Simulation summary

trigonal C1 N2 Sr1 Zr2(01-16) surface (space group P-3m1) was studied in DFT (r2SCAN), where its workfunction equals 2.6 eV.
hexagonal Co3 Si1 Ta2(10-10) surface (space group P6_3/mmc) was studied in DFT (r2SCAN), where its workfunction equals 5.0 eV.
Within DFT (r2SCAN), trigonal Ge7 Hf10(20-21) surface (space group P-31m) is found to have a workfunction of 3.8 eV.
tetragonal Al4 Fe3 Mn1(1 0 4) surface (space group P4/mmm) was studied in DFT (r2SCAN), where its workfunction equals 4.6 eV.
Within DFT (r2SCAN), hexagonal C1 Th1(10-13) surface (space group P6_3/mmc) is found to have a workfunction of 3.0 eV.
Within DFT (r2SCAN), rhombohedral Au6 N3 Ti2 V2(0001) surface (space group R-3m) is found to have a workfunction of 5.1 eV.
orthorhombic B4 Nb3 Pt1 Ru1(1 0 7) surface (space group Pmmn) was studied in DFT (PBEsol), where its workfunction equals 4.6 eV.
Within r2SCAN+D4, monoclinic Lu1 Te3(0 0 1) surface (space group P2_1) is found to have a workfunction of 6.0 eV.
tetragonal As5 Au2 Cs2 Gd5(0 0 1) surface (space group I4/mmm) was studied in DFT (r2SCAN), where its workfunction equals 1.5 eV.
Within DFT (r2SCAN), the (0001) surface of MgTa2C (space group P-3m1) is found to have a workfunction of 4.0 eV.
Within DFT (r2SCAN), the (0001) surface of Ni2Rh3Pt10Ag3 (space group P-3m1) is found to have a workfunction of 4.8 eV.
Within DFT (r2SCAN), tetragonal Ni1 Pd2 Pt2(1 0 2) surface (space group P4/mmm) is found to have a workfunction of 4.9 eV.